Simulation summary

| Crystal | Theory | Remark | Energy of reaction with all species adsorbed separately [eV] |
|---|---|---|---|
| step in which adsorbed CH3NC(CH2)O and adsorbed O react to give adsorbed CH3NC(CH)O and adsorbed OH on Ru(10-11) | optB88-vdW//rev-vdW-DF2 | not checked against measurements | 0.43 |